crystal	case	theory	remark	initial-state Ga 1s binding energy relative to the average for gallium in the defect-free film [eV]	initial-state contribution to the Ga 1s binding energy shift, referenced to the same atom with no defect present [eV]
amorphous Ga-Zn oxide (Ga:Zn = 5:1)	Ga atom (bonded to 5 O; 3.93 Å from the defect) at an O vacancy (charge 0; the missing O was bonded to 3 Ga; nearest metals Ga at 1.5 Å, Ga at 1.7 Å, Ga at 2.4 Å, Ga at 3.1 Å and Ga at 3.4 Å)	DFT-r2SCAN	not checked against measurements; a learned potential made the glass; with the core hole its sign may differ	-0.29	-0.01
a-InGaZnO₄	Ga atom (bonded to 4 O; 3.79 Å from the defect) at an O vacancy with one H 4.0 Å away (charge -1; as H on metal; the missing O was bonded to 1 In, 1 Ga and 1 Zn; the metals nearest to the vacant site are Ga at 1.4 Å, In at 1.7 Å, Zn at 2.2 Å, Zn at 3.3 Å and In at 3.5 Å)	DFT-r2SCAN	not checked against measurements; a learned potential made the glass; metals trap two of the electrons, and in HSE06 such forms are almost never as stable as charge +1; without the cell's charged background, about 0.2 eV higher per unit of positive charge; with the core hole its sign may differ	-0.32	-0.29
amorphous InGaZnO_x (In/Ga/Zn molar ratio 1/4/1)	Ga atom (neighbours O at 1.79, 1.80, 1.89 and 1.91 Å; nearest metal In at 2.80 Å; 2.71 Å from the defect) at an O vacancy (charge +2; the missing O was bonded to 3 Ga; nearest metals Ga at 2.4 Å, Ga at 2.7 Å, Ga at 2.9 Å, Ga at 3.3 Å and Ga at 3.5 Å)	DFT-r2SCAN	not checked against measurements; a learned potential made the glass; without the cell's charged background, about 0.2 eV higher per unit of positive charge; with the core hole its sign may differ	0.37	0.37
amorphous InGaZnO_x (In/Ga/Zn molar ratio 3/2/1)	Ga atom (bonded to 5 O; 3.69 Å from the defect) at interstitial H (charge -1; as a hydroxyl; nearest metals Ga at 2.4 Å, Ga at 2.5 Å, Zn at 2.5 Å, In at 2.7 Å and In at 2.7 Å)	DFT-r2SCAN	not checked against measurements; a learned potential made the glass; it may ionize in a larger cell; metals trap two of the electrons, and in HSE06 such forms are almost never as stable as charge +1; without the cell's charged background, about 0.2 eV higher per unit of positive charge; with the core hole its sign may differ	-0.24	-0.22